Simulation summary

crystal  case  method  remark  activation energy of the vacancy hop relative to Cu's own (barrier difference less binding) [eV]
substitutional Sn on the Cu site in amorphous Cu50Ta50  mean value over the sites sampled  RPBE on r2SCAN geometries  the same calculation in r2SCAN missed its lab check; a learned potential made the glass; only 1 site gave a value; sites were chosen for an easy hop of the host's atom  -0.08
Mo on Cu's site in amorphous Cu50Zr50  mean over sites  PBEsol on r2SCAN geometries  the same calculation in r2SCAN missed its lab check; a learned potential made the glass; some hops end in hardly any well; some hops differ from the host atom's; only 1 site gave a value; sites were chosen for an easy hop of the host's atom  -0.51
substitutional Rh on the Cu site in amorphous Cu50Zr50  mean value over the sites sampled  RPBE on r2SCAN geometries  the same calculation in r2SCAN missed its lab check; a learned potential made the glass; some hops end in hardly any well; sites were chosen for an easy hop of the host's atom  -0.06
substitutional Ir on the Cu site in amorphous Cu50Ta50  mean value over the sites sampled  PBEsol on r2SCAN geometries  the same calculation in r2SCAN missed its lab check; a learned potential made the glass; only 2 sites gave a value; sites were chosen for an easy hop of the host's atom  0.11